DFT results

When SiBr3 adsorbed on Si-terminated NbSi2(10-12) is calculated with rev-vdW-DF2 (remark: some starts fell apart, so it may be short-lived), the nearest-neighbour Si_ads–Nb_surf distance is 2.58 Å, the nearest-neighbour Br_ads–Nb_surf distance is 2.97 Å and the d_max(Br-Si) within the adsorbate is 2.44 Å.